First-principles data

[MACE-MPA-0 (machine-learned potential)] BiSbTe3 in R3m (remark: doubtful: it includes the strain energy of another functional's geometry): formation energy per atom = -0.2 eV atom⁻¹